| crystal | system | theory | remark | result |
|---|---|---|---|---|
| glassy As2Se3 | one N2 molecule, transition state at a single cell's bottleneck: centre to nearest atom of the empty glass 2.36 Å, shortest guest–glass separation N···Se 2.76 Å | r²SCAN+rVV10 | a learned potential made the glass; one of the path's saddles is unconfirmed, so the barrier may be too low; a lower path may be missing | harmonic wavenumber of the guest with the glass held still (highest mode) 2400 cm-1; harmonic wavenumber of the guest with the glass held still (2nd highest mode) 250 cm-1; harmonic wavenumber of the guest with the glass held still (3rd highest mode) 210 cm-1; harmonic wavenumber of the guest with the glass held still (4th highest mode) 130 cm-1; harmonic wavenumber of the guest with the glass held still (5th highest mode) 120 cm-1 |
| glassy Y2Si2O7 | one N2 molecule, site of lowest insertion energy in one supercell, nearest atom of the unperturbed glass 2.39 Å from its center, tightest contact N–O 2.54 Å, thermal motion neglected | r²SCAN+rVV10 | a learned potential made the glass | harmonic wavenumber of the guest with the glass held still (highest mode) 2460 cm-1; harmonic wavenumber of the guest with the glass held still (2nd highest mode) 300 cm-1; harmonic wavenumber of the guest with the glass held still (3rd highest mode) 260 cm-1; harmonic wavenumber of the guest with the glass held still (4th highest mode) 230 cm-1; harmonic wavenumber of the guest with the glass held still (5th highest mode) 220 cm-1; harmonic wavenumber of the guest with the glass held still (6th highest mode) 160 cm-1 |